Simulation summary

HISS gives the Y2ScRh3(100) surface in Cmmm (slab thickness = 9.4 Å) a workfunction of 3.7 eV.
DFT (PBEsol) gives Cu2Ni3Sn2 in Cm a formation energy of 0.0 eV per atom.